Relaxed structures from a DFT study of these cases:
- Sc in place of one Pd atom in the top plane of the Pd(100) surface
- Sc in place of one Pd atom 1.9 Å below the Pd(100) surface
- Sc in place of one Pd atom 3.9 Å below the Pd(100) surface

They can include metastable forms, forms that only their symmetry keeps from distorting, and reference structures, such as a clean host or a free molecule. Many lattices were held, and may come from another functional. Learned potentials proposed many of the starting structures, and made any amorphous part.

A slab (47 Pd and 1 Sc atoms), relaxed in rev-vdW-DF2 with the first 16 atoms held:
48
Lattice="7.8173 0 0 0 7.8173 0 0 0 23.3" pbc="T T F"
Pd 0 0 5.5
Pd 3.909 0 5.5
Pd 1.954 1.954 5.5
Pd 5.863 1.954 5.5
Pd 0 3.909 5.5
Pd 3.909 3.909 5.5
Pd 1.954 5.863 5.5
Pd 5.863 5.863 5.5
Pd 1.954 0 7.454
Pd 5.863 0 7.454
Pd 0 1.954 7.454
Pd 3.909 1.954 7.454
Pd 1.954 3.909 7.454
Pd 5.863 3.909 7.454
Pd 0 5.863 7.454
Pd 3.909 5.863 7.454
Pd 0.003 0 9.399
Pd 3.905 0 9.399
Pd 1.954 1.951 9.399
Pd 5.863 1.957 9.408
Pd 3.911 3.908 9.408
Pd 7.815 3.909 9.408
Pd 1.954 5.866 9.399
Pd 5.863 5.86 9.407
Pd 5.863 0 11.345
Pd 1.954 3.908 11.346
Pd 1.954 0 11.37
Pd 0.01 1.944 11.365
Pd 3.898 1.944 11.365
Pd 5.863 3.909 11.37
Pd 0.011 5.873 11.364
Pd 3.898 5.873 11.364
Pd 5.862 1.94 13.304
Pd 0.014 3.908 13.307
Pd 3.894 3.908 13.307
Pd 5.862 5.876 13.304
Pd 0.015 -0.001 13.351
Pd 3.893 -0.001 13.351
Pd 1.954 1.939 13.354
Pd 1.954 5.878 13.354
Pd 5.863 3.909 15.227
Sc 1.954 -0.001 15.288
Pd 0 1.951 15.261
Pd 3.908 1.951 15.262
Pd 1.953 3.907 15.28
Pd 0.001 5.865 15.262
Pd 3.906 5.864 15.262
Pd 5.863 7.815 15.277

A slab (47 Pd and 1 Sc atoms), relaxed in rev-vdW-DF2 with the first 16 atoms held:
48
Lattice="7.8173 0 0 0 7.8173 0 0 0 23.3" pbc="T T F"
Pd 0 0 5.5
Pd 3.909 0 5.5
Pd 1.954 1.954 5.5
Pd 5.863 1.954 5.5
Pd 0 3.909 5.5
Pd 3.909 3.909 5.5
Pd 1.954 5.863 5.5
Pd 5.863 5.863 5.5
Pd 1.954 0 7.454
Pd 5.863 0 7.454
Pd 0 1.954 7.454
Pd 3.909 1.954 7.454
Pd 1.954 3.909 7.454
Pd 5.863 3.909 7.454
Pd 0 5.863 7.454
Pd 3.909 5.863 7.454
Pd 0 0 9.407
Pd 3.909 0 9.391
Pd 1.952 1.952 9.409
Pd 5.866 1.951 9.409
Pd 0 3.909 9.391
Pd 3.909 3.909 9.418
Pd 1.951 5.866 9.409
Pd 5.866 5.866 9.409
Pd 1.946 0.001 11.374
Pd 5.872 0 11.374
Pd 0 1.946 11.374
Pd 3.909 1.944 11.367
Pd 1.944 3.909 11.367
Pd 5.874 3.909 11.367
Pd 0 5.872 11.374
Pd 3.909 5.874 11.367
Pd 3.909 0 13.333
Pd 1.947 1.948 13.327
Pd 5.87 1.947 13.327
Pd 0 3.909 13.333
Pd 3.909 3.909 13.294
Pd 1.947 5.87 13.326
Pd 5.871 5.871 13.327
Sc 0 0 13.394
Pd 3.908 1.968 15.245
Pd 1.967 3.909 15.245
Pd 5.848 3.91 15.245
Pd 3.907 5.85 15.245
Pd 1.961 0 15.287
Pd 5.856 0 15.287
Pd 7.816 1.961 15.287
Pd 0 5.856 15.288

A slab (47 Pd and 1 Sc atoms), relaxed in rev-vdW-DF2 with the first 16 atoms held:
48
Lattice="7.8173 0 0 0 7.8173 0 0 0 23.3" pbc="T T F"
Pd 0 0 5.5
Pd 3.909 0 5.5
Pd 1.954 1.954 5.5
Pd 5.863 1.954 5.5
Pd 0 3.909 5.5
Pd 3.909 3.909 5.5
Pd 1.954 5.863 5.5
Pd 5.863 5.863 5.5
Pd 1.954 0 7.454
Pd 5.863 0 7.454
Pd 0 1.954 7.454
Pd 3.909 1.954 7.454
Pd 1.954 3.909 7.454
Pd 5.863 3.909 7.454
Pd 0 5.863 7.454
Pd 3.909 5.863 7.454
Pd 0.005 0 9.411
Pd 3.904 0 9.411
Pd 1.954 1.95 9.41
Pd 5.863 1.954 9.414
Pd 0 3.909 9.415
Pd 3.908 3.909 9.415
Pd 1.954 5.868 9.411
Pd 5.863 5.863 9.414
Sc 1.954 -0.001 11.384
Pd 5.863 0 11.373
Pd 0.008 1.946 11.374
Pd 3.9 1.946 11.374
Pd 1.954 3.909 11.373
Pd 5.863 3.909 11.381
Pd 0.008 5.871 11.375
Pd 3.9 5.871 11.375
Pd 0.002 0 13.333
Pd 3.906 0 13.333
Pd 5.863 1.942 13.327
Pd 1.954 1.952 13.334
Pd 0.011 3.909 13.326
Pd 3.896 3.909 13.326
Pd 1.954 5.866 13.334
Pd 5.862 5.875 13.327
Pd 5.862 3.909 15.238
Pd 1.954 0 15.266
Pd 5.862 0 15.311
Pd 3.911 1.957 15.266
Pd 7.814 1.957 15.266
Pd 1.953 3.909 15.311
Pd 3.911 5.861 15.265
Pd 7.814 5.861 15.266
